DFT results

1. anatase (TiO₂), Co_Ti center, charge 0, spin 1/2, about C2v symmetry, nucleus: Ti with 6 O at 1.94 to 1.96 Å, 3.74 Å from the atom with the most spin, mean of 2 alike: DD-PBE0 on HSE06 geometries (remark: hardly checked against measurements for such a metal; a lower, rearranged state exists) isotropic HFCC of titanium-47 -2.30 MHz, A_dip(⁴⁷Ti) (A∥ = A_iso + 2A_dip) -0.45 MHz
2. H interstitial near the interface of SiO₂ on both c-plane faces of 4H-SiC (model no. 3), 2.3 Å into the 4H-SiC from interface 2, the C face, (000-1), of 4H-SiC against SiO2, bonded to 1 C at charge +1, bonded to 3 Si at charge -1, Fermi level at the VBM of 4H-SiC, against H2 molecules: r²SCAN (remark: one site in one model; its depth differs with its charge; not checked against measurements) E_form(q = -1) 3.88 eV
3. the reaction Ir(CO)2* → Ir(CO)* + CO* on Si-terminated IrSi(011) (axes b < a < c) precovered with 15.3 Si per nm², 1.57 nm² cell: optB88-vdW//rev-vdW-DF2 (remark: this method puts whole depositions too far uphill; the surface itself rearranges; the layer rearranges into a lower form than its reference; an adsorbed state may be short-lived; the layer is metastable) ΔE_rxn (species adsorbed separately) 0.14 eV
4. polar Pca2₁ Hf₀.₅Zr₀.₅O₂ with anion-site N at 3.12% and charge-compensating O vacancies at 1.56% of the O sites, uniform cation-plane-crossing switching path through Pbcm (oxygen crosses), (111) film, ε_biax = -2%, one quasirandom Hf₁₆Zr₁₆O₆₁N₂ cell: r²SCAN+rVV10 (remark: not checked against measurements) activation barrier for ferroelectric switching 154.1 meV per formula unit, energy offset of the reversed-polarization state from the starting state, without dopant migration 22.4 meV per formula unit, P_s along c (ΔP/2) 66.4 μC/cm2, spontaneous polarization along the film normal 39.6 μC/cm2
5. hydroxylated monoclinic ZrO₂(1̄11) surface bearing 4.5 bridging OH per nm², reaction O-H* + Ti(OiPr)4 → O-Ti(OiPr)3* + iPrOH (first ligand exchange), calculated in a cell of 1.33 square nanometers: rev-vdW-DF2//r²SCAN+rVV10 (remark: not checked against measurements; includes a rearrangement of the surface) adsorption energy E_ads of the reactant (negative = exothermic) -2.89 eV
6. amorphous oxide with a metal composition of In:Ga:Zn = 1:3:6, 11 O atoms (those within 4 Å of the defect) at interstitial H (charge -1; as H on metal; nearest metals Zn at 1.7 Å, Zn at 1.7 Å, Ga at 2.9 Å, Zn at 3.1 Å and Ga at 3.4 Å): r²SCAN (remark: not checked against measurements; a learned potential made the glass; usually not the lowest form at this charge; without the cell's charged background, about 0.2 eV higher per unit of positive charge) average initial-state O 1s core-level binding energy shift relative to the same atoms in the defect-free structure -0.06 eV
7. LaCl₃(101̄0) surface, reaction La* + 3 Cl* + 2 PF3(g) → La vacancy + LaCl3(PF3)2(g) at a top La atom (originally bonded to 8 Cl), simulation cell with a 1.96 nm² cross-section parallel to the surface: HSE06-D3(BJ)//r²SCAN+rVV10 (remark: not checked against measurements) overall reaction energy, normalised to the number of atoms removed 4.27 eV
8. bare MgO(100), ordered monolayer of the phosphonic acid C6H7O3P (R-PO(OH)2 → RPO3H* + H*, R = phenyl, H* on a surface anion), 3.25 molecules per nm², 2 per cell: r²SCAN+rVV10 on rev-vdW-DF2 geometries (remark: this kind of calculation missed its lab check; such changes were mostly too negative) work function shift ΔΦ on coating (vacuum-level step, excluding band bending) 0.42 eV
9. amorphous InZnO_x (In/Zn = 2/1), In atom (neighbours O at 2.03, 2.08, 2.14 and 2.51 Å; H at 1.78 Å; nearest metal Zn at 2.94 Å; 1.78 Å from the defect) at an O vacancy holding one H (charge +1; as H on metal; the missing O was bonded to 3 In; nearest metals In at 2.0 Å, In at 2.3 Å, In at 3.4 Å, In at 3.6 Å and In at 3.8 Å): r²SCAN (remark: not checked against measurements; a learned potential made the glass; without the cell's charged background, about 0.2 eV higher per unit of positive charge; with the core hole its sign may differ) initial-state In 1s core-level binding energy shift relative to the In average in the defect-free film 0.49 eV, initial-state In 1s core-level binding energy shift relative to the same atom in the defect-free structure 0.34 eV
10. amorphous In-Ga-Zn oxide (In:Ga:Zn = 2:3:1), Ga atom (bonded to 4 O; 3.83 Å from the defect) at an O vacancy holding one H (charge -1; as H on metal; the missing O was bonded to 1 In, 2 Ga and 1 Zn; nearest metals Ga at 1.6 Å, Ga at 1.8 Å, Zn at 2.5 Å, In at 2.8 Å and Ga at 3.3 Å): r²SCAN (remark: not checked against measurements; a learned potential made the glass; metals trap two of the electrons, and in HSE06 such forms are almost never as stable as charge +1; without the cell's charged background, about 0.2 eV higher per unit of positive charge; with the core hole its sign may differ) initial-state Ga 1s core-level binding energy shift relative to the Ga average in the defect-free film 0.08 eV, initial-state Ga 1s core-level binding energy shift relative to the same atom in the defect-free structure -0.22 eV
11. bare (110) surface of RuAl, ordered monolayer of the alcohol C8H18O (R-OH → RO* + ½ H2, R = octyl), molecular coverage 3.19 nm⁻², 2 per periodic cell: optB88-vdW on rev-vdW-DF2 geometries (remark: not checked against measurements; r2SCAN+rVV10's magnetism here may be an artefact) energy of reaction per attached molecule starting from the unfunctionalised substrate and the gas (negative if downhill) -1.93 eV
12. TaSi₂ (P6₂22, hexagonal), Sn impurity, chemical potentials bounded by the elemental phases or spontaneous vacancy formation, competing compounds not considered: PBEsol on r²SCAN geometries (remark: the same calculation in r2SCAN missed its lab check) equilibrium activation energy for diffusion by the Si vacancy mechanism, relative to its most stable site (Ta-rich limit) 2.03 eV, equilibrium activation energy for diffusion by the Si vacancy mechanism, relative to its most stable site (Si-rich limit) 2.90 eV